Computed values

Crystal; Space group; Case; Method; Remark; Result
magnesium aluminium oxide spinel; -; W replacing Mg (W_Mg); DFT (r2SCAN); the spin is unsure; "local magnetic moment on the W atom in charge state +3, within its PAW sphere 0.81 μB; local magnetic moment on the W atom in charge state +2, within its PAW sphere 1.67 μB; local magnetic moment on the W atom in charge state +1, within its PAW sphere 2.37 μB; local magnetic moment on the W atom in charge state 0, within its PAW sphere 3.02 μB; local magnetic moment on the W atom in charge state -2, within its PAW sphere 3.04 μB"
cristobalite-like germanium(IV) selenide; I-42d; W interstitial defect (W_i); r2SCAN+rVV10; "the spin is unsure; a lower state may be missing"; local magnetic moment on the W atom in charge state -3, within its PAW sphere 0.68 μB